First-principles data

KSr3Ti2Ta2O12 in P-4m2 by r²SCAN -> volume 12.5 Å³ per atom
Sm₅CsTe₈ in C2/m, monoclinic by r2SCAN+rVV10 -> volume 38.7 Å³ per atom